Calculated properties

Q: What does r2SCAN give for O substituting for P in zinc-blende BP (F-43m) (1 in 27)?
A: The total spin moment m_s of the cell is 0.999 Bohr magnetons and the maximum atom-resolved spin moment is 0.312 Bohr magnetons.